Computed values

DFT (PBEsol) gives theta-manganese mononitride (+0.8% (001) biaxial strain) a volume per atom of 8.6 Å3/atom.